Computed values

| formula | space group | case | method | remark | result |
|---|---|---|---|---|---|
| LiH$_{4}$PCO$_{3}$ | P2$_{1}$/c | +1.2% axial strain in the [010] direction | r2SCANh | - | computed minimum direct energy gap 7.553 eV |
| AlB$_{4}$N$_{5}$ | I$\bar{4}$ | - | DD-r2SCANH | - | computed minimum direct energy gap 6.912 eV |
| PSF$_{3}$ | Pmn2$_{1}$ | under 8 GPa pressure | HSE06+D3 | - | computed minimum direct energy gap 6.330 eV; hole conductivity effective mass (directional harmonic mean) 1.313 mₑ |
| Zn$_{3}$InAlS$_{6}$ | R3 | - | evGW0@PBEsol | - | computed minimum direct energy gap 3.389 eV |
| InGa7Te3Se5 | P3m1 | -1.5% biaxial strain in the (0001) plane | GW (G0W0 from r2SCAN) | - | computed minimum direct energy gap 1.289 eV |
| Sr3GeO | Pnma | -1.2% uniaxial strain along [010] | PBEsol0 | doubtful: the k-mesh, or the interpolation on it, may be too coarse | computed minimum direct energy gap 1.352 eV |
| CsBiSSe | R3m | (0001) biaxial strain, ε = -1.6% | HSE06 | - | computed minimum direct energy gap 2.302 eV; strain energy 3.598 meV per atom; average in-plane stress (tensile positive) -1.141 GPa |
| LaBiH$_{2}$I$_{4}$ | C2/m | - | HSE06+D3(BJ) | - | computed minimum direct energy gap 2.558 eV; hole conductivity effective mass (directional harmonic mean) 0.888 mₑ |
| TaOBr3 | Aem2 | - | HSE06+D3 | - | computed minimum direct energy gap 3.571 eV; hole conductivity effective mass (directional harmonic mean) 3.013 mₑ |
| C3H12AlN | R3m | - | DD-r2SCANH | - | computed minimum direct energy gap 9.107 eV |
| RbCl2 | I4/mmm | - | r2SCAN | - | computed minimum direct energy gap 2.772 eV |
| Ag$_{4}$Ga$_{4}$S$_{6}$TeSe | P1 | - | r2SCAN | - | computed minimum direct energy gap 1.277 eV |